Calculated properties

ordered SrS$_{0.2}$Se$_{0.8}$(100) surface (space group I4/mmm), d$_{slab}$ = 4.4 Å | DFT (r2SCAN) | theoretical E$_g$^dir: 2.903 eV
Cs2V5O13 (space group I4mm), neutral Cs vacancy, 40-atom cell, from the pure elements | DFT (PBEsol) | defect formation energy: 3.6 eV
Ti$_2$Pt$_3$Zn$_2$ (space group R$\bar{3}$m) | MACE-MPA-0 (machine-learned potential) | cell volume per atom: 16 Å³ per atom
Cu$_2$GeS$_2$Se(010) surface (space group Imm2), d$_{slab}$ = 16.8 Å | hybrid DFT (HSE06) | theoretical E$_g$: 0.8 eV
ordered CdSe$_{0.25}$Te$_{0.75}$ (space group Pc), substitutional Bi on the Te site (site 2 of 3), 1-in-12 replacement | DFT (PBEsol) | theoretical energy gap between occupied and unoccupied states: 0.000 eV
SrSeO$_3$(100) surface (space group Pnma), d$_{slab}$ = 6.2 Å | DFT (r2SCAN) | theoretical E$_g$^dir: 4.999 eV
Pd8Si2S (space group C2/m), (110) surface, 11.5 Å film | DFT (r2SCAN) | mean density of states in a window of roughly ±0.2 eV centred on E$_F$: 0.435 states/eV per atom
Ag$_2$HgSiSe$_2$Te$_2$ (space group C2) | DFT (PBEsol) | cell volume per atom: 28 Å³ per atom
BSe (space group Fmm2), 2D sheet, 1 monolayer | r²SCAN+D3(BJ) (remark: doubtful) | conduction-band effective mass: 0.30 m0
TiGa (space group I41/amd), (001) surface, 14.4 Å film | DFT (r2SCAN) | work function φ: 3.7 eV
BeHg$_3$S$_4$ (space group I$\bar{4}$2m), substitutional Ag on the Hg site (site 1 of 2), 1-in-24 replacement | r²SCAN+D4 | substitution energy: 0.8 eV
TaPdZn$_2$(110) surface (space group P4/mmm), d$_{slab}$ = 6.1 Å | DFT (r2SCAN) | theoretical E$_g$: 0.0 eV